Simulation summary

compound; symmetry; system; functional; calculated band gap [eV]
Hg3ZnSe2Te2; R3m; (11-20) surface, 11.0 Å film; HISS; 1.44